Calculated properties

Li5CrBr4Cl4 (Cmmm) was studied in r²SCAN+U, where its formation energy equals -1.70 eV/atom. Cs2PbCd2Se4 (C2/m) was studied in r²SCAN+rVV10, where its formation energy equals -1.01 eV/atom. La2Pt3ZnSn4 (P-4m2) was studied in r2SCAN, where its formation energy equals -0.89 eV/atom. PtCd2Ga (P63/mmc) was studied in r2SCAN, where its formation energy equals -0.42 eV/atom. Within r2SCAN, NaPtPuO6 (P-31c) is found to have a formation energy of -1.69 eV/atom. Sr3Sc2IrO9 (P-3m1) was studied in r2SCAN, where its formation energy equals -2.84 eV/atom. Co2NbTe3 (P21/m) was studied in r²SCAN+rVV10, where its formation energy equals -0.29 eV/atom. Sc4Ru5Sn (P4/mmm) was studied in r2SCAN, where its formation energy equals -0.51 eV/atom. Within r2SCAN, MgIrIn (Fddd) is found to have a formation energy of -0.35 eV/atom. AmVSi2O7 (C2) was studied in r²SCAN+U, where its formation energy equals -3.03 eV/atom. Within r2SCAN, Ti6MoRu (I4/mmm) is found to have a formation energy of -0.20 eV/atom. Ni4Al (Imma) was studied in r2SCAN, where its formation energy equals -0.26 eV/atom. Within r2SCAN, Ca8NiN2 (C2/m) is found to have a formation energy of -0.39 eV/atom. Within r2SCAN, Cr2FePt9 (P4/mmm) is found to have a formation energy of -0.32 eV/atom. ScHfSn4 (Amm2) was studied in r2SCAN, where its formation energy equals -0.35 eV/atom. TiCl4 (P21/c) was studied in r²SCAN+rVV10, where its formation energy equals -1.89 eV/atom. Li(O2)4 (P2/m) was studied in r²SCAN+rVV10, where its formation energy equals -0.35 eV/atom. Ba2ScPd4Sn3 (P-4m2) was studied in r2SCAN, where its formation energy equals -0.77 eV/atom. Sr2N2Cl (C2/c) was studied in r2SCAN, where its formation energy equals -1.38 eV/atom. Sr2MgTe3 (Pnma) was studied in r²SCAN+rVV10, where its formation energy equals -1.64 eV/atom. Ba2LaAuO6 (Fm-3m) was studied in r2SCAN, where its formation energy equals -2.26 eV/atom. Within r2SCAN, NaNpS2 (I41/amd) is found to have a formation energy of -1.92 eV/atom. Within r2SCAN, La2Ir4SbAs3 (P-4m2) is found to have a formation energy of -0.80 eV/atom. Within r2SCAN, Pd3Ag2Sb2 (R-3m) is found to have a formation energy of -0.26 eV/atom. Within r2SCAN, Ba3ZnGa4 (Pmmn) is found to have a formation energy of -0.46 eV/atom. Within r2SCAN, Zr2V4Ge3C3 (C2/c) is found to have a formation energy of -0.65 eV/atom. TaVW4 (P4/mmm) was studied in r2SCAN, where its formation energy equals -0.09 eV/atom. Ir2MnGa (P4/mmm) was studied in r2SCAN, where its formation energy equals -0.48 eV/atom. Within r2SCAN, Li2CoCrS4 (C2/m) is found to have a formation energy of -1.07 eV/atom. Within r2SCAN, ordered Mg0.5Hg0.5S (R-3m) is found to have a formation energy of -0.89 eV/atom. Within r²SCAN+U, Fr2LiCoF6 (C2/m) is found to have a formation energy of -2.73 eV/atom. Within r²SCAN+rVV10, KTl4I5 (Immm) is found to have a formation energy of -0.90 eV/atom.